DFT results

Zr2ZnIn(100) (I4/mmm), 4.3 Å thick layer; BEEF-vdW; electron work function: 3.84 eV
Zr6PdIn (I4/mmm); PET-OMat-S (machine-learned potential); enthalpy of formation: -0.22 eV per atom
RuRhNiAl3 (P4mm), Ga substituting for Al (next to 6 Al, 4 Ni and 4 Ru), 1 in 12; r²SCAN; cell length a: 2.982 angstrom; c: 8.633 angstrom; average nearest-neighbor distance at the 14-coordinate dopant site: 2.707 angstrom; change in average atomic volume: 0.085 %
SnGe2(001) (I41/amd), slab thickness 9.0 Å, H-passivated; GGA-PBEsol; calculated smallest valence-to-conduction band gap at the same k-point: 0.625 eV
ScAlCl6 (R3); DFT-LDA; directionally averaged hole effective mass (harmonic mean): 1.914 m₀; G_Hill: 13.30 GPa; Young's modulus (Voigt–Reuss–Hill average): 33.72 GPa; maximum phonon frequency at Γ (simulation cell): 412.1 cm-1; polycrystalline Poisson's ratio ν (Hill average): 0.268
PbFCl-type NdSeF; HSE12s; calculated max. energy gap near EF: 1.595 eV; calculated electronic gap between occupied and empty levels: 1.595 eV; maximum local spin moment: 2.951 Bohr magnetons
Ni8Cu(110) (I4/mmm), 20.8 Å thick layer; SOGGA; net spin moment: 0.54 μ_B/atom
NiTeS2 (R-3m), (11-20) surface, 3.4 Å film; PBEsol+DMFT; largest persistent d-electron local moment in the paramagnet: 0.166 Bohr magnetons; max. d-shell μ_inst: 1.115 Bohr magnetons; mass enhancement m*/m: 1.279